ordered Sn0.125Si0.875C (space group Cm), biaxially strained by +0.5% in the (001) plane | PBEsol | theoretical direct band gap 1.258 eV
wurtzite AlP (space group P63mc), at 2 GPa | B3PW91 | theoretical direct band gap 3.819 eV; vs experiment: AlP (F-43m) at ambient pressure: smallest direct gap 3.6 eV (298 K)
In1 Te1, isolated sheet | PBE+D3(BJ) | theoretical direct band gap 1.611 eV
ordered GeS0.5Te0.5 (space group Cm), biaxially strained by +1% in the (001) plane | PBE0 | theoretical direct band gap 1.664 eV